DFT results

formula, space group, system, theory, median of the energy distribution of optical transitions [eV]
β-MoSi₂, #180, under uniaxial strain of -1.5% in the [11-20] direction, mTASK, 4.032
CaBiSe2F, P4/nmm, -, SCAN+rVV10, 1.735